First-principles data

- SnPtS2TeSe in Pm: LDA (remark: doubtful: it includes the strain energy of another functional's geometry) E_mix (ref. SnPtS2Se2 and SnPtS2Te2, both P3m1) 8.324 meV/atom
- trigonal Sn4Pt4S8Te7Se in No. 156: LDA (remark: doubtful: it includes the strain energy of another functional's geometry) E_mix (ref. SnPtS2Se2 and SnPtS2Te2, both P3m1) 14.93 meV/atom
- monoclinic Sn4Pt4S8Te3Se5 in No. 8: LDA (remark: doubtful: it includes the strain energy of another functional's geometry) E_mix (ref. SnPtS2Se2 and SnPtS2Te2, both P3m1) 17.48 meV/atom